Calculated properties

* PtIrCl8 [C2/m]: HSE06 calculated least direct gap 1.99 eV